DFT results

At the DFT-PBEsol level, cubic intermetallic Mg3La [No. 221] shows a minimum optical phonon frequency ω_min at the Γ point (imaginary modes negative) of 126.4 1/cm.

At the DFT-PBEsol level, cubic intermetallic YZrLi2 [No. 225] shows a minimum optical phonon frequency ω_min at the Γ point (imaginary modes negative) of 149.8 1/cm and an electron mean free path (EMFP) at 300 K of 2.513 nm.